Simulation summary

pristine (111) facet of Ni, ordered monolayer of the thiol C11H25NS (R-SH → RS* + ½ H2, R = 11-aminoundecyl), coverage 4.81 molecules nm⁻², 1 per surface cell by rev-vdW-DF2 -> total number of gauche linkages in the tails 0 per cell, mean number of surface anchoring bonds 3 per molecule, average S–Ni bond length (molecule–surface) 2.18 Å
hydrogen-free silicon oxycarbide glass with 9 atomic percent carbon (simulated as Si42C10O64), reaction Si-O + HBr → Si-Br + H-O of one molecule with one Si-O bond, one site picked for a low-lying product, d(Si–O) = 1.67 Å, ∠Si–O–Si = 133°, attacked Si bound to 4 O, leaving O to 2 Si by r2SCAN+rVV10 (remark: this method missed its lab check on reaction energies; the glass is a bond-switching model) -> net reaction energy E_rxn (reference: molecule in vacuum and empty glass matrix, negative values favorable) -1.04 eV
initial complex of RhCl(PF3)2 with Al(C2H5)3 on the gas-phase ligand-exchange pathway to Rh(C2H5)(PF3)2 + Al(C2H5)2Cl, spin multiplicity 1 by ωB97X-D3(BJ) -> d(Rh–Cl) for the bond broken by the reaction 2.33 Å, Mayer bond order (MBO) of the Rh–Cl bond cleaved during the reaction 0.82, d(Al–C) for the bond broken by the reaction 2.18 Å, Mayer bond order (MBO) of the Al–C bond cleaved during the reaction 0.45, distance between the Rh and C atoms that become bonded in the reaction 2.19 Å, Mayer bond order of the Rh–C bond formed in the reaction 0.65
pristine Al(111) slab, band of the Al-Cl stretch of Cl bonded to Al and Mo (mixed with the Mo-Cl stretch of Cl bonded to Mo; one mode per cell) at the reacting site after the step MoO2Cl2 → MoO2Cl* + Cl*, 1.1 nm² surface cell by DFT (PBEsol) (remark: such values missed their lab check in r2SCAN+rVV10; the product may have lower forms) -> harmonic frequency 358 cm⁻¹